Relaxed structures from a DFT study of In on Nb's site at the 1/2⟨111⟩ screw dislocation in Nb (Im-3m)

They can include metastable forms and reference structures, such as a clean host or a free molecule. Learned potentials proposed many of the starting structures, and made any amorphous part.

The defect in the dipole's cell (InNb404), relaxed in PBEsol with the first 222 atoms held:
405
Lattice="20.0833 -20.8592 1.4861 20.0833 20.8592 -1.4861 0 0 8.5031" pbc="T T T"
Nb 34.175 3.365 -0.151
Nb 6.013 5.881 -0.106
Nb 15.473 -1.025 0.122
Nb 30.237 1.029 0.224
Nb 10.142 3.651 0.221
Nb 30.234 5.734 0.209
Nb 27.484 -3.616 0.392
Nb 11.457 -8.085 0.644
Nb 11.462 -3.385 0.558
Nb 32.935 1.031 0.701
Nb 8.775 1.329 0.714
Nb 36.821 3.387 0.676
Nb 4.669 3.598 0.686
Nb 26.17 -1.316 1.019
Nb 18.139 -1.093 1.017
Nb 32.847 5.721 0.962
Nb 8.76 5.883 1.038
Nb 22.065 -3.538 1.114
Nb 18.024 -5.757 1.225
Nb 31.607 -1.334 1.165
Nb 7.447 -1.036 1.178
Nb 18.022 -15.104 1.255
Nb 22.016 -12.722 1.275
Nb 18.009 -10.43 1.293
Nb 22.019 -8.134 1.258
Nb 26.105 -5.878 1.344
Nb 14.088 -3.372 1.294
Nb 28.92 3.38 1.321
Nb 26.103 -10.428 1.428
Nb 14.072 -8.076 1.438
Nb 14.071 -12.788 1.451
Nb 35.56 1.017 1.526
Nb 3.401 1.272 1.47
Nb 10.148 -5.739 1.67
Nb 30.24 -3.655 1.658
Nb 10.145 -1.034 1.655
Nb 7.389 3.617 1.793
Nb 20.811 -1.182 1.946
Nb 31.551 3.379 1.945
Nb 20.809 -19.681 2.008
Nb 31.542 8.079 2.007
Nb 20.682 -5.812 2.14
Nb 24.762 -3.595 2.12
Nb 16.736 -3.391 2.119
Nb 28.871 -1.329 2.136
Nb 12.847 -1.041 2.131
Nb 20.678 -15.047 2.173
Nb 20.67 -10.429 2.211
Nb 16.691 -12.777 2.273
Nb 24.733 -12.705 2.3
Nb 24.736 -8.151 2.282
Nb 16.692 -8.084 2.259
Nb 12.761 -5.727 2.421
Nb 38.224 1.089 2.424
Nb 6.077 1.315 2.434
Nb 12.764 -10.432 2.472
Nb 28.852 -5.884 2.488
Nb 27.535 1.036 2.581
Nb 11.511 1.324 2.578
Nb 34.175 3.365 2.683
Nb 6.013 5.881 2.729
Nb 8.831 -3.384 2.768
Nb 23.49 -1.273 2.89
Nb 19.394 -3.457 3.008
Nb 15.473 -1.025 2.956
Nb 30.234 5.734 3.043
Nb 19.392 -17.403 3.054
Nb 19.336 -8.107 3.14
Nb 23.378 -5.862 3.127
Nb 30.237 1.029 3.058
Nb 10.142 3.651 3.055
Nb 15.39 -15.137 3.239
Nb 23.371 -14.994 3.162
Nb 19.334 -12.752 3.156
Nb 23.37 -10.428 3.205
Nb 15.388 -5.726 3.211
Nb 27.484 -3.616 3.227
Nb 15.38 -10.431 3.275
Nb 27.473 -12.699 3.39
Nb 27.478 -8.159 3.373
Nb 11.462 -3.385 3.392
Nb 11.457 -8.085 3.478
Nb 32.935 1.031 3.535
Nb 8.775 1.329 3.548
Nb 36.821 3.387 3.51
Nb 4.669 3.598 3.52
Nb 32.847 5.721 3.796
Nb 22.065 -3.538 3.949
Nb 26.17 -1.316 3.853
Nb 18.139 -1.093 3.851
Nb 8.76 5.883 3.872
Nb 22.059 -17.322 4
Nb 31.607 -1.334 3.999
Nb 7.447 -1.036 4.012
Nb 18.022 -15.104 4.089
Nb 22.016 -12.722 4.109
Nb 18.009 -10.43 4.128
Nb 22.019 -8.134 4.092
Nb 18.024 -5.757 4.059
Nb 14.088 -3.372 4.128
Nb 26.105 -5.878 4.179
Nb 28.92 3.38 4.155
Nb 14.071 -12.788 4.286
Nb 26.103 -10.428 4.262
Nb 14.072 -8.076 4.272
Nb 3.401 1.272 4.305
Nb 35.56 1.017 4.36
Nb 10.148 -5.739 4.504
Nb 30.24 -3.655 4.492
Nb 10.145 -1.034 4.489
Nb 7.389 3.617 4.627
Nb 20.809 -19.681 4.843
Nb 20.811 -1.182 4.78
Nb 31.551 3.379 4.78
Nb 31.542 8.079 4.841
Nb 20.678 -15.047 5.007
Nb 20.67 -10.429 5.046
Nb 20.682 -5.812 4.975
Nb 24.762 -3.596 4.954
Nb 16.736 -3.391 4.953
Nb 28.871 -1.329 4.97
Nb 12.847 -1.041 4.966
Nb 16.691 -12.777 5.107
Nb 24.733 -12.705 5.135
Nb 24.736 -8.151 5.116
Nb 16.692 -8.084 5.093
Nb 12.764 -10.432 5.306
Nb 28.852 -5.884 5.322
Nb 12.761 -5.727 5.255
Nb 38.224 1.089 5.258
Nb 6.077 1.315 5.268
Nb 27.535 1.036 5.416
Nb 11.511 1.324 5.412
Nb 34.175 3.365 5.518
Nb 8.831 -3.384 5.602
Nb 6.013 5.881 5.563
Nb 23.49 -1.273 5.725
Nb 19.394 -3.457 5.843
Nb 15.473 -1.025 5.79
Nb 19.392 -17.404 5.888
Nb 30.237 1.029 5.892
Nb 10.142 3.651 5.89
Nb 30.234 5.734 5.878
Nb 23.371 -14.994 5.996
Nb 19.334 -12.752 5.99
Nb 23.37 -10.427 6.039
Nb 19.336 -8.107 5.975
Nb 23.378 -5.862 5.961
Nb 15.388 -5.726 6.045
Nb 15.39 -15.137 6.073
Nb 15.38 -10.431 6.11
Nb 27.484 -3.616 6.061
Nb 27.473 -12.699 6.225
Nb 27.478 -8.159 6.207
Nb 11.462 -3.385 6.226
Nb 11.457 -8.085 6.313
Nb 36.821 3.387 6.344
Nb 32.935 1.031 6.37
Nb 8.775 1.329 6.382
Nb 4.669 3.598 6.355
Nb 32.847 5.721 6.63
Nb 26.17 -1.316 6.688
Nb 18.139 -1.093 6.686
Nb 8.76 5.883 6.706
Nb 22.059 -17.322 6.834
Nb 22.065 -3.538 6.783
Nb 31.607 -1.334 6.833
Nb 7.447 -1.036 6.847
Nb 18.022 -15.104 6.923
Nb 22.016 -12.722 6.943
Nb 22.019 -8.134 6.926
Nb 18.024 -5.757 6.894
Nb 18.009 -10.43 6.962
Nb 26.105 -5.878 7.013
Nb 14.088 -3.372 6.962
Nb 28.92 3.38 6.99
Nb 14.071 -12.788 7.12
Nb 26.103 -10.428 7.097
Nb 14.072 -8.075 7.106
Nb 3.401 1.272 7.139
Nb 35.56 1.017 7.195
Nb 10.148 -5.739 7.339
Nb 30.24 -3.655 7.327
Nb 10.145 -1.034 7.324
Nb 7.389 3.617 7.461
Nb 20.811 -1.182 7.614
Nb 31.551 3.379 7.614
Nb 20.809 -19.681 7.677
Nb 31.542 8.079 7.675
Nb 20.678 -15.047 7.841
Nb 20.682 -5.812 7.809
Nb 24.762 -3.595 7.789
Nb 16.736 -3.391 7.787
Nb 28.871 -1.329 7.804
Nb 12.847 -1.041 7.8
Nb 16.691 -12.777 7.942
Nb 20.67 -10.429 7.88
Nb 16.692 -8.084 7.927
Nb 24.733 -12.705 7.969
Nb 24.736 -8.151 7.951
Nb 12.764 -10.432 8.14
Nb 12.761 -5.727 8.089
Nb 38.224 1.089 8.092
Nb 6.077 1.315 8.103
Nb 28.852 -5.884 8.157
Nb 11.511 1.324 8.247
Nb 27.535 1.036 8.25
Nb 8.831 -3.384 8.437
Nb 23.49 -1.273 8.559
Nb 19.392 -17.403 8.723
Nb 19.394 -3.457 8.677
Nb 23.371 -14.994 8.831
Nb 19.334 -12.752 8.824
Nb 19.336 -8.107 8.809
Nb 23.378 -5.862 8.795
Nb 15.39 -15.137 8.907
Nb 15.38 -10.431 8.944
Nb 23.37 -10.427 8.874
Nb 15.388 -5.726 8.88
Nb 27.478 -8.159 9.042
Nb 27.473 -12.699 9.059
Nb 22.059 -17.322 9.669
Nb 20.985 17.401 -1.181
Nb 11.527 10.426 -0.654
Nb 27.616 10.428 -0.591
Nb 15.653 8.147 -0.398
Nb 23.682 8.086 -0.375
Nb 19.711 10.422 -0.38
Nb 15.656 12.701 -0.414
Nb 23.683 12.766 -0.39
Nb 19.692 5.814 -0.259
Nb 19.697 15.037 -0.29
Nb 23.645 3.388 -0.241
Nb 15.62 3.592 -0.24
Nb 19.572 1.177 -0.07
Nb 19.574 19.678 -0.132
Nb 10.147 8.155 0.207
Nb 36.981 -1.274 0.409
Nb 4.824 -1.02 0.353
Nb 26.311 8.07 0.441
Nb 14.249 10.424 0.435
Nb 26.31 12.784 0.428
Nb 14.273 5.871 0.535
Nb 26.295 3.367 0.585
Nb 22.373 5.719 0.639
Nb 18.368 8.138 0.632
Nb 22.36 10.425 0.592
Nb 18.371 12.711 0.615
Nb 22.374 15.131 0.609
Nb 18.322 17.323 0.712
Nb 31.62 -5.887 0.841
Nb 18.315 3.528 0.763
Nb 7.536 -5.725 0.918
Nb 22.244 1.086 0.862
Nb 14.212 1.311 0.859
Nb 35.714 -3.603 1.194
Nb 3.561 -3.393 1.203
Nb 28.926 8.079 1.235
Nb 12.902 8.151 1.342
Nb 12.906 12.698 1.325
Nb 24.991 10.426 1.441
Nb 12.895 3.61 1.486
Nb 24.998 5.722 1.504
Nb 21.082 8.039 1.546
Nb 16.941 10.425 1.482
Nb 21.082 12.809 1.529
Nb 24.996 15.131 1.476
Nb 17.006 5.866 1.586
Nb 17.013 14.984 1.553
Nb 10.149 -10.432 1.683
Nb 30.234 -8.159 1.675
Nb 20.986 3.448 1.704
Nb 20.989 17.403 1.658
Nb 24.909 1.02 1.756
Nb 16.891 1.265 1.823
Nb 34.365 -5.882 1.986
Nb 6.208 -3.371 2.03
Nb 11.528 5.88 2.225
Nb 11.526 10.425 2.185
Nb 27.622 10.427 2.234
Nb 34.305 -1.32 2.278
Nb 2.16 -1.091 2.29
Nb 27.623 5.722 2.293
Nb 15.639 8.145 2.43
Nb 15.642 12.703 2.412
Nb 23.69 12.774 2.437
Nb 28.855 -10.431 2.533
Nb 23.69 8.077 2.451
In 19.694 10.425 2.489
Nb 19.699 15.05 2.539
Nb 23.646 3.385 2.599
Nb 15.617 3.586 2.584
Nb 19.696 5.801 2.571
Nb 8.842 -8.083 2.707
Nb 19.574 19.679 2.704
Nb 19.571 1.175 2.766
Nb 32.991 -3.62 2.92
Nb 10.145 8.155 3.04
Nb 36.98 -1.273 3.242
Nb 4.824 -1.022 3.186
Nb 26.313 8.068 3.274
Nb 14.288 10.424 3.285
Nb 26.314 12.786 3.261
Nb 26.295 3.367 3.42
Nb 14.272 5.87 3.368
Nb 22.445 10.425 3.444
Nb 22.352 5.76 3.485
Nb 18.325 8.056 3.482
Nb 18.323 12.794 3.465
Nb 22.353 15.09 3.456
Nb 18.324 17.325 3.544
Nb 18.317 3.526 3.595
Nb 31.62 -5.887 3.676
Nb 22.243 1.087 3.696
Nb 14.211 1.31 3.696
Nb 7.537 -5.726 3.752
Nb 35.71 -3.597 4.019
Nb 3.563 -3.391 4.043
Nb 28.928 8.079 4.069
Nb 12.901 8.154 4.174
Nb 12.903 12.696 4.157
Nb 12.896 3.609 4.321
Nb 24.995 5.721 4.337
Nb 17.024 10.425 4.331
Nb 25.039 10.426 4.284
Nb 24.993 15.132 4.308
Nb 16.982 5.824 4.437
Nb 21.038 8.109 4.392
Nb 21.038 12.739 4.377
Nb 16.988 15.025 4.403
Nb 10.151 -10.432 4.519
Nb 30.233 -8.16 4.508
Nb 20.987 3.449 4.538
Nb 20.991 17.403 4.491
Nb 24.908 1.022 4.592
Nb 16.892 1.267 4.657
Nb 34.363 -5.883 4.818
Nb 6.208 -3.37 4.864
Nb 11.527 10.426 5.014
Nb 34.304 -1.318 5.115
Nb 2.159 -1.093 5.123
Nb 27.621 5.723 5.128
Nb 11.53 5.879 5.061
Nb 27.617 10.428 5.077
Nb 15.651 12.695 5.241
Nb 23.681 8.083 5.282
Nb 15.65 8.152 5.257
Nb 23.681 12.769 5.268
Nb 28.855 -10.43 5.369
Nb 23.645 3.388 5.428
Nb 15.619 3.589 5.425
Nb 19.698 5.812 5.398
Nb 19.707 10.426 5.365
Nb 19.702 15.038 5.366
Nb 8.844 -8.083 5.541
Nb 19.574 19.678 5.539
Nb 19.571 1.175 5.602
Nb 32.991 -3.619 5.755
Nb 10.146 8.156 5.874
Nb 4.822 -1.024 6.021
Nb 36.981 -1.274 6.077
Nb 26.309 8.066 6.114
Nb 14.272 10.424 6.122
Nb 26.31 12.788 6.101
Nb 14.271 5.876 6.206
Nb 26.295 3.367 6.254
Nb 22.36 5.744 6.323
Nb 18.364 8.132 6.301
Nb 22.366 10.424 6.262
Nb 18.366 12.717 6.284
Nb 22.362 15.107 6.294
Nb 18.319 3.533 6.434
Nb 18.326 17.319 6.384
Nb 31.621 -5.886 6.512
Nb 22.244 1.087 6.53
Nb 14.21 1.308 6.529
Nb 7.536 -5.727 6.587
Nb 35.713 -3.6 6.86
Nb 3.562 -3.393 6.871
Nb 28.927 8.08 6.905
Nb 12.906 8.153 7.006
Nb 12.911 12.697 6.989
Nb 25.011 10.426 7.104
Nb 24.992 15.127 7.139
Nb 12.897 3.609 7.156
Nb 24.993 5.727 7.167
Nb 21.042 8.103 7.225
Nb 17.014 10.424 7.161
Nb 21.044 12.745 7.21
Nb 17.004 14.998 7.22
Nb 30.233 -8.161 7.342
Nb 16.996 5.85 7.253
Nb 10.155 -10.432 7.352
Nb 24.91 1.018 7.426
Nb 20.983 3.45 7.369
Nb 16.891 1.267 7.491
Nb 34.363 -5.887 7.657
Nb 6.208 -3.37 7.698
Nb 34.303 -1.317 7.949
Nb 11.529 5.879 7.893
Nb 2.16 -1.092 7.957
Nb 27.621 5.721 7.961
Nb 28.853 -10.431 8.203
Nb 8.843 -8.084 8.376
Nb 32.992 -3.62 8.59

The defect in the perfect supercell (InNb215), relaxed in PBEsol with the first 36 atoms held:
216
Lattice="21.3781 0 -0.9448 12.0252 20.8283 0 0 0 8.5031" pbc="T T T"
Nb 8.017 9.257 0
Nb 12.025 11.571 0
Nb 24.05 13.886 0
Nb 20.042 16.2 0
Nb 10.689 9.257 0.945
Nb 6.681 11.571 0.945
Nb 18.706 13.886 0.945
Nb 22.714 16.2 0.945
Nb 9.353 6.943 1.89
Nb 9.353 11.571 1.89
Nb 21.378 13.886 1.89
Nb 21.378 18.514 1.89
Nb 8.017 9.257 2.834
Nb 12.025 11.571 2.834
Nb 24.05 13.886 2.834
Nb 20.042 16.2 2.834
Nb 10.689 9.257 3.779
Nb 6.681 11.571 3.779
Nb 18.706 13.886 3.779
Nb 22.714 16.2 3.779
Nb 9.353 6.943 4.724
Nb 9.353 11.571 4.724
Nb 21.378 13.886 4.724
Nb 21.378 18.514 4.724
Nb 8.017 9.257 5.669
Nb 12.025 11.571 5.669
Nb 24.05 13.886 5.669
Nb 20.042 16.2 5.669
Nb 10.689 9.257 6.614
Nb 6.681 11.571 6.614
Nb 18.706 13.886 6.614
Nb 22.714 16.2 6.614
Nb 9.353 6.943 7.558
Nb 9.353 11.571 7.558
Nb 21.378 13.886 7.558
Nb 21.378 18.514 7.558
Nb 8.017 0.001 -0.001
Nb 3.998 2.317 -0.001
Nb 12.024 2.314 0.01
In 20.042 2.314 0
Nb 8.017 4.629 0
Nb 16.027 4.631 -0.002
Nb 4.014 6.946 0.001
Nb 12.023 6.943 0.001
Nb 20.043 6.949 0
Nb 16.033 9.261 -0.008
Nb 24.052 9.263 0.007
Nb 20.042 11.574 -0.001
Nb 8.018 13.882 0.001
Nb 16.033 13.885 -0.002
Nb 12.024 16.194 0.001
Nb 28.057 16.194 -0.007
Nb 16.037 18.513 0.002
Nb 24.049 18.513 0.001
Nb 28.053 20.825 0
Nb 10.689 0 0.945
Nb 6.682 2.315 0.935
Nb 14.707 2.312 0.946
Nb 2.678 4.632 0.945
Nb 10.689 4.628 0.946
Nb 6.682 6.944 0.944
Nb 14.694 6.944 0.943
Nb 22.709 6.936 0.944
Nb 18.707 9.263 0.944
Nb 14.698 11.572 0.947
Nb 22.713 11.575 0.944
Nb 10.689 13.883 0.946
Nb 26.722 13.885 0.946
Nb 10.689 18.509 0.945
Nb 18.708 18.514 0.944
Nb 26.717 18.511 0.944
Nb 14.703 20.826 0.947
Nb 18.668 4.697 0.968
Nb 14.698 16.196 0.953
Nb 30.689 20.761 0.978
Nb 21.375 0.006 1.882
Nb 1.413 2.312 1.918
Nb 9.355 2.315 1.89
Nb 17.383 2.314 1.879
Nb 5.347 4.633 1.886
Nb 13.36 4.629 1.89
Nb 21.375 4.621 1.879
Nb 17.352 6.973 1.904
Nb 5.347 9.258 1.89
Nb 13.361 9.258 1.888
Nb 21.378 9.263 1.889
Nb 17.37 11.574 1.888
Nb 25.387 11.573 1.888
Nb 13.361 13.883 1.889
Nb 9.355 16.194 1.889
Nb 17.371 16.199 1.891
Nb 25.384 16.198 1.889
Nb 13.357 18.522 1.889
Nb 29.378 18.479 1.904
Nb 17.374 20.825 1.888
Nb 25.384 20.825 1.891
Nb 8.02 -0.001 2.833
Nb 16.038 0.003 2.829
Nb 4.044 2.315 2.846
Nb 12.027 2.313 2.835
Nb 8.019 4.63 2.834
Nb 16.039 4.619 2.829
Nb 24.044 4.629 2.827
Nb 4.011 6.946 2.833
Nb 12.026 6.944 2.837
Nb 20.045 6.939 2.828
Nb 16.033 9.257 2.831
Nb 24.049 9.258 2.832
Nb 20.042 11.574 2.835
Nb 8.016 13.882 2.835
Nb 16.034 13.888 2.836
Nb 12.025 16.196 2.835
Nb 28.059 16.199 2.834
Nb 16.037 18.512 2.833
Nb 24.051 18.512 2.837
Nb 20.044 2.314 2.876
Nb 2.667 -0.001 3.775
Nb 10.687 -0.001 3.779
Nb 18.709 -0.001 3.795
Nb 6.683 2.315 3.776
Nb 14.687 2.312 3.785
Nb 10.687 4.629 3.78
Nb 18.706 4.628 3.794
Nb 6.681 6.944 3.78
Nb 14.694 6.94 3.783
Nb 22.72 6.955 3.781
Nb 18.71 9.261 3.781
Nb 14.696 11.575 3.781
Nb 22.715 11.575 3.778
Nb 10.688 13.884 3.779
Nb 26.721 13.881 3.779
Nb 14.699 16.201 3.779
Nb 10.694 18.517 3.773
Nb 18.707 18.514 3.781
Nb 26.719 18.514 3.786
Nb 1.335 2.315 4.737
Nb 9.353 2.314 4.724
Nb 17.371 2.313 4.711
Nb 5.341 4.634 4.725
Nb 13.363 4.632 4.721
Nb 21.375 4.629 4.709
Nb 17.364 6.954 4.719
Nb 5.346 9.26 4.723
Nb 13.359 9.259 4.723
Nb 21.372 9.262 4.719
Nb 17.369 11.573 4.725
Nb 25.388 11.576 4.724
Nb 13.362 13.884 4.723
Nb 9.359 16.195 4.729
Nb 17.372 16.198 4.725
Nb 25.385 16.197 4.725
Nb 13.367 18.503 4.73
Nb 29.389 18.502 4.722
Nb 17.368 20.825 4.727
Nb 25.39 20.823 4.723
Nb 20.04 2.314 5.628
Nb -0.001 0.001 5.654
Nb 8.019 0 5.669
Nb 16.04 -0.001 5.676
Nb 4.019 2.317 5.663
Nb 12.023 2.314 5.672
Nb 8.018 4.63 5.669
Nb 16.039 4.629 5.674
Nb 24.046 4.625 5.675
Nb 4.012 6.943 5.662
Nb 12.024 6.943 5.667
Nb 20.037 6.94 5.675
Nb 16.032 9.255 5.669
Nb 24.05 9.258 5.669
Nb 20.043 11.573 5.669
Nb 8.016 13.882 5.67
Nb 16.035 13.881 5.668
Nb 12.021 16.196 5.668
Nb 28.061 16.199 5.671
Nb 16.037 18.517 5.665
Nb 24.05 18.513 5.668
Nb 32.064 18.518 5.676
Nb 2.667 0.009 6.619
Nb 10.687 -0.001 6.614
Nb 18.71 0.007 6.625
Nb 6.679 2.316 6.613
Nb 14.662 2.314 6.602
Nb 22.701 2.314 6.624
Nb 10.686 4.63 6.615
Nb 18.709 4.622 6.621
Nb 6.68 6.945 6.611
Nb 14.694 6.945 6.615
Nb 22.731 6.978 6.599
Nb 18.706 9.261 6.614
Nb 14.698 11.569 6.613
Nb 22.715 11.575 6.614
Nb 10.689 13.883 6.613
Nb 26.722 13.884 6.615
Nb 14.698 16.199 6.617
Nb 18.705 18.513 6.611
Nb 26.72 18.511 6.615
Nb 17.292 2.316 7.531
Nb 21.42 4.696 7.525
Nb 13.379 18.484 7.544
Nb 5.347 0 7.558
Nb 9.351 2.314 7.558
Nb 5.347 4.632 7.557
Nb 13.357 4.633 7.561
Nb 17.374 6.935 7.56
Nb 5.347 9.259 7.559
Nb 13.36 9.258 7.557
Nb 21.376 9.264 7.559
Nb 17.37 11.574 7.559
Nb 25.387 11.572 7.558
Nb 13.361 13.883 7.56
Nb 9.353 16.194 7.559
Nb 17.371 16.199 7.56
Nb 25.384 16.199 7.558
Nb 29.4 18.521 7.56
Nb 25.384 20.824 7.562
Nb 12.063 20.76 8.48
